formula, case, theory, shortest Mg–H distance d_min [Å]
one Mg adatom on free-standing monolayer h-BN with a tetravacancy (one N and its three neighbours removed) whose 6 rim atoms each hold one H, at the transition state for passing through, r2SCAN+rVV10, 2.22